Cu3RuS4 (I-42m) was studied in r2SCAN meta-GGA, where its real relative permittivity (n² − k²) at 633 nm equals -11 and its ε″(633 nm) equals 18.
ScHfCu4 (P4/mmm) was studied in r2SCAN meta-GGA, where its real relative permittivity (n² − k²) at 633 nm equals 6.2 and its ε″(633 nm) equals 21.
GaZn2Pt3 (Cmmm) was studied in r2SCAN meta-GGA, where its real relative permittivity (n² − k²) at 633 nm equals -4.6 and its ε″(633 nm) equals 11.
Within r2SCAN meta-GGA, CaRhGe3 (Cmmm) is found to have a real relative permittivity (n² − k²) at 633 nm of -0.31 and an ε″(633 nm) of 11.
copper (P6/mmm) was studied in r2SCAN meta-GGA, where its real relative permittivity (n² − k²) at 633 nm equals -11 and its ε″(633 nm) equals 13.
RuHfSi2 (Immm) was studied in r2SCAN meta-GGA, where its real relative permittivity (n² − k²) at 633 nm equals 5.5 and its ε″(633 nm) equals 15.
Within r2SCAN meta-GGA, RhNd2Si3 (P6/mmm) is found to have a real relative permittivity (n² − k²) at 633 nm of 2.3 and an ε″(633 nm) of 17.
ordered TiGe0.5Si0.5 (P2_1/m) was studied in r2SCAN meta-GGA, where its real relative permittivity (n² − k²) at 633 nm equals 0.99 and its ε″(633 nm) equals 19.
La2Mg4NiPt (Amm2) was studied in r2SCAN meta-GGA, where its real relative permittivity (n² − k²) at 633 nm equals -4.9 and its ε″(633 nm) equals 25.
Within r2SCAN meta-GGA, BaLaPt2 (R-3m) is found to have a real relative permittivity (n² − k²) at 633 nm of 3.0 and an ε″(633 nm) of 11.
Within r2SCAN meta-GGA, Ag4InGa (Cmcm) is found to have a real relative permittivity (n² − k²) at 633 nm of -19 and an ε″(633 nm) of 26.
Within r2SCAN meta-GGA, ZrCuSi2 (P4/nmm) is found to have a real relative permittivity (n² − k²) at 633 nm of 2.5 and an ε″(633 nm) of 23.
ZnHfSc (I4mm) was studied in r2SCAN meta-GGA, where its real relative permittivity (n² − k²) at 633 nm equals -0.44 and its ε″(633 nm) equals 17.
Within r2SCAN meta-GGA, La2Ga3Ge2 (C2/m) is found to have a real relative permittivity (n² − k²) at 633 nm of 7.7 and an ε″(633 nm) of 23.
HoWC2 (Pnma) was studied in r2SCAN meta-GGA, where its real relative permittivity (n² − k²) at 633 nm equals 6.4 and its ε″(633 nm) equals 19.
Within r²SCAN+rVV10, Ti3MgS6 (P-3m1) is found to have a real relative permittivity (n² − k²) at 633 nm of 9.8 and an ε″(633 nm) of 5.1.
Pt4CuSe8 (F-43m) was studied in r2SCAN meta-GGA, where its real relative permittivity (n² − k²) at 633 nm equals 11 and its ε″(633 nm) equals 13.
InTi2N (P6_3/mmc) was studied in r2SCAN meta-GGA, where its real relative permittivity (n² − k²) at 633 nm equals 2.8 and its ε″(633 nm) equals 22.
Within r2SCAN meta-GGA, Zn6IrNi5 (Cmmm) is found to have a real relative permittivity (n² − k²) at 633 nm of -6.3 and an ε″(633 nm) of 18.
Within r2SCAN meta-GGA, AgCu3La2Ge4 (P-4m2) is found to have a real relative permittivity (n² − k²) at 633 nm of 1.7 and an ε″(633 nm) of 19.
Within r2SCAN meta-GGA, Au2Cu2PtPd2 (C2/m) is found to have a real relative permittivity (n² − k²) at 633 nm of -11 and an ε″(633 nm) of 18.
Within r2SCAN meta-GGA, Zr2MgSe4 (P2/m) is found to have a real relative permittivity (n² − k²) at 633 nm of 7.8 and an ε″(633 nm) of 2.4.
Within r2SCAN meta-GGA, CsCl-type GdAl (Pm-3m) is found to have a real relative permittivity (n² − k²) at 633 nm of 2.0 and an ε″(633 nm) of 30.
GaFeCo2 (P4/mmm) was studied in r2SCAN meta-GGA, where its real relative permittivity (n² − k²) at 633 nm equals 11 and its ε″(633 nm) equals 31.